Calculated properties

When Al<sub>5</sub>As<sub>4</sub>Sb [I-4] is calculated with r²SCAN0, the calculated smallest direct gap is 3.244 eV.

We ran HSE06 on InHgRbF<sub>6</sub> [P312] (with the lattice vectors of RbHgScF<sub>6</sub>) and found that its calculated smallest direct gap is 5.038 eV.